Computed values

When InP:Si (F-43m, [Si] = 1.2×10²¹ cm⁻³, 6.25% of the In sublattice) (periodic array of neutral dopants, at the undoped r2SCAN+rVV10 lattice, no spin-orbit coupling) is calculated with LAK on r2SCAN geometries (remark: not checked against measurements; the mass is rough, as the band is strongly mixed), the Fermi velocity relative to that of the undoped band, corrected for supercell zone folding is 0.96. We ran rev-vdW-DF2 on the reaction AlH(CH3)2* → Al(CH3)2* + H* on Al-terminated θ-CuAl2(001) precovered with 2.2 acac per nm² (1.83 nm² cell, acac: acetylacetonate) (remark: this method missed its lab check on clean surfaces' barriers; the layer has a lower arrangement that the search missed; the surface itself rearranges; counts from the reactant's rearranged layer; the clean surface's cell may differ in width) and found that its transition-state destabilisation relative to the clean surface, both energies referenced to the gas (positive = less stable) is 0.17 eV. When a Zn atom (neighbours O at 1.85, 1.89 and 1.93 Å; nearest metal Ga at 3.00 Å; 3.32 Å from the defect) at an O vacancy (charge +2; the missing O was bonded to 1 Ga and 2 Zn; nearest metals Zn at 1.9 Å, Ga at 2.1 Å, Zn at 2.6 Å, Zn at 2.8 Å and Zn at 3.3 Å) in amorphous InGaZnO4 is calculated with r2SCAN ΔSCF (remark: not checked against measurements; a learned potential made the glass; without the cell's charged background, about 0.2 eV higher per unit of positive charge), the XPS chemical shift ΔE_b of the Zn 2p level relative to its mean in the defect-free film is 0.36 eV. When the 8-formula-unit cell of α-PbO2-phase TiO2 containing 1 Zn and 2 Sb in place of Ti atoms (lowest arrangement found, stress-free) is calculated with DFT (PBEsol) (remark: the same calculation in r2SCAN+rVV10 missed its lab check; these methods wrongly put other TiO2 phases below rutile; the α-PbO2-type cell's phonons weren't tested), the energy relative to rutile is -20.3 meV per formula unit. We ran HSE06-D3(BJ)//r2SCAN+rVV10 on the etch step HCl(g) → Cl (on 1 Si) + H (on 1 N) (HCl splitting its H-Cl bond, starting over Si and N) on adsorbate-free β-Si3N4(0001) (1.50 nm² cell) (remark: the surface is metastable, as it has a lower form) and found that its calculated pre-reaction bandgap of the thin slab with surface states is 3.77 eV, its position of the slab's highest filled level prior to reaction, with the vacuum level set to zero is -6.76 eV, its pre-reaction lowest unoccupied energy level of the slab with respect to vacuum is -2.99 eV and its calculated electronic band gap of the product-adsorbed thin slab, with surface states included is 3.69 eV. We ran a collision-limit estimate on ωB97M-V//PBE0-D3(BJ) with Lindemann falloff on the gas-phase reaction CHCCHCO → CHCCH + CO (remark: not checked against measurements; the products need a change of spin) and found that its log₁₀ k_ub (s⁻¹), upper bound at T = 300 °C and p(N2) = 100 Pa is -4.6. We ran HSE06 ΔSCF on r2SCAN+rVV10 geometries on a Si atom (in C4H12NSi; bonded to N and 2 C, and to O of the surface) of the adsorbed product of the step O-H* + SiMe2(NMe2)2 → O-SiMe2(NMe2)* + HNMe2 on (101) face of alpha-cristobalite SiO2 carrying 4.9 hydroxyls per square nanometre as single silanols (coverage 0.61 per nm²) (remark: its lab check passed, but had no case like this; the product may have lower forms) and found that its Si 2p3/2 core-level binding energy (CLBE, from the surface's pre-adsorption vacuum level, aligned to one measured peak) is 107.07 eV and its Si 2p3/2 chemical shift referenced to the substrate's own Si 2p3/2 line is -1.62 eV. When a C atom (bonded to 3 H and In; one of 3 alike) of intact adsorbed InMe3 on bare Si(100), with buckled dimers (p(2×2)) (coverage 0.85 per nm²) is calculated with HSE06 ΔSCF on r2SCAN+rVV10 geometries (remark: its lab check passed, but had no case like this; at best metastable, as a reacted form is lower), the C 1s core-level binding energy (CLBE, from the surface's pre-adsorption vacuum level, aligned to one measured peak) is 287.25 eV. We ran r2SCAN+rVV10 on polar orthorhombic (Pca21) HfO2 with Sr on 3.12% of the cation sites and compensating vacancies on 1.56% of the O sites (stress-free, one quasi-random Hf31SrO63 cell, lowest unconstrained path found for polarization reversal in 32 formula units) and found that its volume per cation at the transition state is 33.10 Å3 and its calculated electronic band gap (at the transition state) is 4.3 eV. We ran ωB97M-V//ωB97X-D3(BJ) on the gas-phase ion-pair formation e⁻ + HfCp2Br2 → HfCpBr2⁺ + Cp⁻ + e⁻ (remark: not checked against measurements) and found that its minimum energy thermochemically required for the reaction at 0 K is 8.93 eV. We ran ωB97X-D3(BJ) on the gas-phase protolysis Al(N(CH3)2)3 + HCOOH → Al(N(CH3)2)2(HCOO) + HN(CH3)2 and found that its reacting Al-N bond length in reactant 1 is 1.78 Å, its Mayer's bond order for the reacting aluminum-nitrogen bond in the first-listed reactant is 1.11, its Hirshfeld partial charge on the Al atom of the first reactant is 0.58 e, its H–O bond length (reacting bond, second reactant) is 0.97 Å and its Mayer bond order of the reacting H-O bond in the second reactant is 0.95. When dimethylbis(methylcyclopentadienyl)hafnium adsorbed on AlN(0001) fully covered by NH2 and NH3 in a 3:1 ratio, one per top Al site (1.00 nm² cell, gas at 10 Pa) is calculated with transition-state theory on ωB97M-V//r2SCAN+rVV10 (remark: not checked against measurements; the polar slab has an unscreened field), the log₁₀ of the equilibrium fractional surface coverage of the undissociated molecule at 250 °C, reactions excluded is -6.4. We ran r2SCAN-D4//ωB97X-D3(BJ) on the pre-reactive complex for gas-phase ligand exchange between MoOF4 and AlCl3 to form MoOClF3 and AlCl2F (singlet) (remark: not checked against measurements) and found that its H_rel (298 K, separated reactants as zero) is -54.3 kJ/mol. We ran r2SCAN+rVV10 on one Pd adatom on 2% biaxially tensile-strained free-standing monolayer 1H-MoS2 with two S vacancies, one on each face, as near as they can be (at the transition state for passing through) and found that its absolute out-of-plane displacement from the sheet mid-plane is 0.40 Å, its Q_B(Pd) is -0.63 e, its Pd magnetic moment (Hirshfeld) is 0.00 μB, its net spin magnetization is 0 μB, its shortest palladium–molybdenum distance is 2.33 Å and its structural deformation energy of the sheet is 2.85 eV. When wz-AlN with Si and compensating vacancies on 6.25% and 2.08% of the cation lattice sites, respectively ((0001) film at +1% biaxial strain, one quasi-random Al44Si3N48 cell) is calculated with DFT-LDA (remark: not checked against measurements), the lattice parameter a is 3.111 Å and the unit-cell parameter c is 4.907 Å. When an O atom (bonded to 3 In and 1 Zn; 2.89 Å from the defect) at interstitial H (charge +1; as a hydroxyl; nearest metals Zn at 2.5 Å, Zn at 2.7 Å, Ga at 2.8 Å, In at 2.8 Å and In at 2.9 Å) in amorphous In-Ga-Zn oxide (In:Ga:Zn = 2:2:1) is calculated with HSE06 on r2SCAN geometries (remark: such values missed their lab check; a learned potential made the glass), the nuclear quadrupole coupling constant C_Q of ¹⁷O is 1.63 MHz. We ran r2SCAN meta-GGA on interstitial O at the coincidence interface of tetragonal MoSi2(110) with N-terminated wurtzite AlN(000-1) (one solute atom per 0.71 nm², matched at 4:9 surface cells, rotated by 0.1°, AlN strained by -2.8% and -3.1%) (remark: not checked against measurements; an idealized interface, with no sites tried inside the AlN) and found that its E_seg,min (bulk interstitial reference in MoSi2, negative = bound) is -4.64 eV. When a coherent epitaxial Ni film on Au(111) (2 monolayers) is calculated with r2SCAN+rVV10, the workfunction is 4.12 eV, the min. distance, first deposited layer to substrate gold atoms is 2.64 Å, the Bader charge per atom in the first layer is 0.25 e, the magnitude of the Hirshfeld spin population N↑ − N↓ per atom in the top layer is 0.89 μB and the d-band center of the top layer relative to the Fermi level is -1.41 eV. We ran scalar-relativistic MP2 on a pair of neutral Mg and V atoms in vacuum (lowest electronic state found, relative to the separate atoms) (remark: not checked against measurements) and found that its energy relative to the separated atoms at R = 0.45 Å is 820.3 eV, its energy relative to the separated atoms at R = 0.5 Å is 599.0 eV, its energy relative to the separated atoms at R = 0.6 Å is 345.6 eV, its energy relative to the separated atoms at R = 0.7 Å is 219.3 eV, its energy relative to the separated atoms at R = 0.9 Å is 99.77 eV and its energy relative to the separated atoms at R = 1 Å is 64.91 eV. When a recoiling Ge atom in Ge [Fd-3m] (bonded to 4 Ge, 144-atom cell at 0 K, kicked about 3° off [111], 3° from pointing at a bonded neighbour, on a line that passes 0.1 Å from the Ge atom 2.5 Å ahead, one trajectory after a recoil of 11.9 eV) is calculated with r2SCAN molecular dynamics, the E_kin of the PKA at 7.06 fs is 10.59 eV, the E_kin of the PKA at 9.18 fs is 9.50 eV, the E_kin of the PKA at 13.87 fs is 5.85 eV, the E_kin of the PKA at 20.29 fs is 1.10 eV, the E_kin of the PKA at 26.59 fs is 0.05 eV and the E_kin of the PKA at 41.08 fs is 0.57 eV. We ran DD-PBE0 on HSE06 geometries on a C vacancy in 4H-carborundum (4H polytype, charge -1, spin 1/2, on the quasi-cubic site of C, about Cs symmetry) and found that its total net spin on carbon atoms is 0.30 electrons and its total net spin on silicon atoms is 0.70 electrons. We ran transition-state theory on HSE06//r2SCAN+rVV10 with r2SCAN+rVV10's prefactor on a single Cr adatom on monolayer MoS2 (remark: the same calculation in r2SCAN+rVV10 missed its lab check on barriers) and found that its rate constant k_hop(25 °C) per path, easiest direction is 4.4e+09 s⁻¹, its rate constant k_hop(100 °C) per path, easiest direction is 1.8e+10 s⁻¹, its rate constant k_hop(250 °C) per path, easiest direction is 8.6e+10 s⁻¹ and its rate constant k_hop(400 °C) per path, easiest direction is 2.1e+11 s⁻¹. When HBr adsorbed on bare Cu(111) (coverage 1.14 per nm², intact) is calculated with r2SCAN+rVV10 (remark: at best metastable, as a reacted form is lower in r2SCAN+rVV10), the slab deformation energy is 0.01 eV, the ΔE_def of the adsorbate is 0.00 eV, the interaction energy between the distorted adsorbate and distorted surface is -0.32 eV, the nonlocal dispersion contribution to the adsorption energy is -0.18 eV, the change in vibrational zero-point energy (ZPE) due to adsorption is 0.00 eV and the top harmonic vibrational wavenumber of the adsorbate is 2471 cm-1. We ran RPBE on Al-doped Rh Σ5 (210)[001] symmetric tilt grain boundary (fcc) (one solute atom per 0.81 nm²) (remark: the same calculation in r2SCAN missed its lab check) and found that its ΔE_seg for the most stable segregation site, bulk Rh substitutional reference (negative = attractive) is -0.28 eV.